DFT results

YSc2Te4 in C2/m, No. 12 by r²SCAN+rVV10 => compression modulus 48 GPa